Computed values

Within ωB97M-V/SMD//B3LYP-D4, the intermediate in the aqueous cleavage of the Sn-O bond of Sn(OH)3-OIn(OH)2(H2O) (a cluster model of an oxide of In, Ga, Zn or Sn, such as IGZO or ITO) by H2O2 (keeping its O-O bond) (3 further explicit waters, etchant at 1 mol/L, a path on which the metal first binds the new group; at this point: with the bond whole and a new group other than water on the metal) is found to have a Sn-O Wiberg bond order (bond to the leaving group) of 0.39, an intrinsic atomic orbital charge on the central Sn of 1.92 e and an intrinsic atomic orbital charge on the leaving O of -0.88 e.
Within ωB97M-V/SMD//B3LYP-D4, the first transition state in the aqueous cleavage of the Sn-O bond of Sn(OH)3-OGa(OH)2(H2O) (a cluster model of an oxide of In, Ga, Zn or Sn, such as IGZO or ITO) by HF with H3O⁺ (3 further explicit waters, etchant at 1 mol/L, its parts already together, a path on which the metal first binds the new group; at this point: Sn-F forms) is found to have a Sn-O Wiberg bond order (bond to the leaving group) of 0.39.